Simulation summary

* CrBe4Al (space group P3m1): DFT-PBEsol ρ 3.38 g/cm³, N(EF) 0.38 per eV per atom
* rhombohedral Ac2AgRbSe4 (space group No. 166): r2SCAN+rVV10 ρ 6.37 g/cm³, energy above the lowest-energy combination of other phases 66 meV per atom, cohesive energy per atom 4.57 eV/atom
* cubic HfIr2Si (space group No. 225), treated as non-magnetic: DFT (r2SCAN) ρ 15.89 g/cm³, cohesive energy per atom 6.87 eV/atom, N(EF) 1.02 per eV per atom
* orthorhombic OsPTa (space group No. 62): DFT-PBE ρ 15.44 g/cm³, energy above the lowest-energy combination of other phases 75 meV per atom, cohesive energy per atom 7.24 eV/atom, N(EF) 0.25 per eV per atom
* tetragonal CaTe3Tl4 (space group No. 140): r2SCAN+rVV10 ρ 8.09 g/cm³, cohesive energy per atom 3.12 eV/atom
* hexagonal Hf5Ir3 (space group No. 193): DFT (r2SCAN) ρ 16.23 g/cm³, energy above the lowest-energy combination of other phases 19 meV per atom, cohesive energy per atom 7.50 eV/atom, N(EF) 0.87 per eV per atom
* MnFeO(PO4) (space group C2/c): r2SCAN+U ρ 4.01 g/cm³
* Hf5CuSn3 (space group P63/mcm): DFT (r2SCAN) ρ 11.89 g/cm³, energy above the lowest-energy combination of other phases -20 meV per atom, cohesive energy per atom 5.47 eV/atom, N(EF) 0.76 per eV per atom
* cubic GaIrMgPd (space group No. 216): DFT (r2SCAN) ρ 11.32 g/cm³, cohesive energy per atom 4.54 eV/atom, N(EF) 0.36 per eV per atom
* tetragonal F8PaSc (space group No. 112): r2SCAN+rVV10 ρ 6.06 g/cm³, energy above the lowest-energy combination of other phases -25 meV per atom, cohesive energy per atom 5.95 eV/atom
* tetragonal Mn2NiPt (space group No. 139): DFT-PBE ρ 11.41 g/cm³, energy above the lowest-energy combination of other phases -9 meV per atom, cohesive energy per atom 4.85 eV/atom, N(EF) 0.14 per eV per atom
* KCuHgS2 (space group I-4m2): DFT (r2SCAN) ρ 5.44 g/cm³, energy above the lowest-energy combination of other phases 134 meV per atom, cohesive energy per atom 2.75 eV/atom
* Sc3CoRuGa4 (space group P-6): DFT (r2SCAN) ρ 6.47 g/cm³, energy above the lowest-energy combination of other phases 27 meV per atom, cohesive energy per atom 4.45 eV/atom, N(EF) 0.48 per eV per atom
* NaPbBiTe3 (space group Cm): DFT (r2SCAN) ρ 6.72 g/cm³, energy above the lowest-energy combination of other phases 16 meV per atom, cohesive energy per atom 2.75 eV/atom
* cubic Br6K2Tc (space group No. 225): r2SCAN+rVV10 ρ 3.99 g/cm³, energy above the lowest-energy combination of other phases 6 meV per atom, cohesive energy per atom 3.20 eV/atom
* LiCaVO4 (space group I-4): DFT (r2SCAN) ρ 3.14 g/cm³, energy above the lowest-energy combination of other phases 41 meV per atom, cohesive energy per atom 5.65 eV/atom
* beta-As2Mg3 (space group No. 164): r2SCAN+rVV10 ρ 3.52 g/cm³, energy above the lowest-energy combination of other phases 20 meV per atom, cohesive energy per atom 3.07 eV/atom [observed: As2Mg3 (Mn2O3 type, Ia-3): density 3.148 g/cm³]
* cubic CaCu3O4 (space group No. 223): DFT (r2SCAN) ρ 5.74 g/cm³, energy above the lowest-energy combination of other phases -11 meV per atom, cohesive energy per atom 4.54 eV/atom
* tetragonal Au2Mn2Ni (space group No. 139): DFT (r2SCAN) ρ 12.35 g/cm³, energy above the lowest-energy combination of other phases 68 meV per atom, cohesive energy per atom 3.82 eV/atom, N(EF) 0.40 per eV per atom
* rhombohedral Ca5Cl10Sb2Te3 (space group No. 166): r2SCAN+rVV10 ρ 3.39 g/cm³, energy above the lowest-energy combination of other phases 28 meV per atom, cohesive energy per atom 3.98 eV/atom
* cotunnite Cl2Pb (space group No. 62): DFT-PBE ρ 5.45 g/cm³, energy above the lowest-energy combination of other phases 6 meV per atom, cohesive energy per atom 3.13 eV/atom [observed: density 5.85 g/cm³ (specific gravity), cohesive energy 191 kcal/mol (298 K)]
* hexagonal CK2O3 (space group No. 189): DFT (r2SCAN) ρ 2.22 g/cm³, energy above the lowest-energy combination of other phases 27 meV per atom, cohesive energy per atom 4.86 eV/atom [observed: CK2O3 (P21/c): density 2.43 g/cm³ (298 K)]
* hexagonal GeI2La2 (space group No. 194): r2SCAN+rVV10 ρ 5.32 g/cm³, energy above the lowest-energy combination of other phases 133 meV per atom, cohesive energy per atom 4.44 eV/atom
* defect chalcopyrite Al2CdS4: r2SCAN+rVV10 ρ 3.13 g/cm³, energy above the lowest-energy combination of other phases -29 meV per atom, cohesive energy per atom 4.17 eV/atom [observed: density 3.06 g/cm³ (thiogallate)]
* tetragonal Ag2AlInSe4 (space group No. 82): r2SCAN+rVV10 ρ 5.40 g/cm³, energy above the lowest-energy combination of other phases 1 meV per atom, cohesive energy per atom 3.55 eV/atom
* L12 LaTl3 (space group Pm-3m): DFT (r2SCAN) ρ 10.86 g/cm³, energy above the lowest-energy combination of other phases -66 meV per atom, cohesive energy per atom 2.97 eV/atom, N(EF) 0.54 per eV per atom
* rhombohedral As2HfSr (space group No. 166): DFT (r2SCAN) ρ 7.01 g/cm³, energy above the lowest-energy combination of other phases -107 meV per atom, cohesive energy per atom 4.80 eV/atom, N(EF) 0.10 per eV per atom
* tetragonal Be2Os2Y (space group No. 139), treated as non-magnetic: DFT (r2SCAN) ρ 10.55 g/cm³, cohesive energy per atom 5.70 eV/atom, N(EF) 0.742 per eV per atom
* CeB3 (space group P4/mbm): DFT-PBE ρ 5.86 g/cm³, energy above the lowest-energy combination of other phases 200 meV per atom, cohesive energy per atom 6.17 eV/atom, N(EF) 0.74 per eV per atom
* tetragonal AlNi2P2 (space group No. 139): DFT (r2SCAN) ρ 5.26 g/cm³, energy above the lowest-energy combination of other phases 376 meV per atom, cohesive energy per atom 4.17 eV/atom, N(EF) 0.46 per eV per atom
* triclinic Fe4O8PbSb (space group No. 1): DFT (r2SCAN) ρ 6.03 g/cm³, energy above the lowest-energy combination of other phases 222 meV per atom, cohesive energy per atom 4.67 eV/atom
* orthorhombic Be4CCo (space group No. 63): DFT-PBE ρ 3.85 g/cm³, energy above the lowest-energy combination of other phases 41 meV per atom, cohesive energy per atom 4.84 eV/atom, N(EF) 0.13 per eV per atom